First-principles data

According to hybrid DFT (HSE06), Ge substituting for Sn in AgCuZnSnSe4 in I-4 (1 in 4) has a calculated energy of the lowest unoccupied state relative to the highest occupied state of 0.930 eV. At the DFT (r2SCAN) level, monoclinic Ta2MoAlN2 in P21/m shows a density of states N(E) averaged over approximately EF ± 0.4 eV of 0.361 states/eV per atom. At the r²SCAN+D3(BJ) level, neutral Rh on the Nb site in tetragonal NbRh2Pt in P4/mmm (pure-element reservoirs, 32-atom supercell) shows a formation energy E_f of 3.00 eV. At the rMS-RPBEl level, Na substituting for Li in KLi2LuSb2 in P-3m1 (1 in 18) (remark: doubtful: it includes the strain energy of another functional's geometry) shows an energy of substitution of 0.55 eV. At the DFT (r2SCAN) level, a (110) slab of CaSnO3 (slab thickness of about 12 Å, indexed in the ordered cell, Ca atoms nearest the surface replaced with Pb) shows a VBM depth below vacuum of 6.02 eV. According to DFT (r2SCAN), the (001) surface plane of monoclinic Nb2W8Mo in C2/m (slab thickness = 20.5 Å) has a surface energy of 3.75 J m⁻². According to r²SCAN+SOC, the (11-20) surface plane of trigonal BaYZn2Ge2 in P-3m1 (slab thickness = 8.5 Å) has a WF of 3.29 eV. At the DFT (PBEsol) level, the (100) surface plane of tetragonal SrPtGe3 in I4mm (slab thickness = 6.7 Å) shows a WF of 4.00 eV.